Task: estimate the DFT-r2SCAN result for P diffusion along the Σ7 (321)[-111] symmetric tilt grain boundary in fcc Ir (remark: this method missed its lab check).
Answer: energy penalty for substitutional occupancy by P relative to its most stable state there 0.00 eV, relative energy of the substitutional P–vacancy pair on Ir sites, referenced to the most stable P state there 0.90 eV and relative energy of the P interstitial or interstitialcy, referenced to the most stable P state there 0.08 eV

Task: estimate the DFT-r2SCAN result for P diffusion along the Σ9 (221)[1-10] symmetric tilt grain boundary in fcc Rh (remark: this method missed its lab check).
Answer: energy penalty for substitutional occupancy by P relative to its most stable state there 0.57 eV, relative energy of the substitutional P–vacancy pair on Rh sites, referenced to the most stable P state there 1.57 eV and relative energy of the P interstitial or interstitialcy, referenced to the most stable P state there 0.00 eV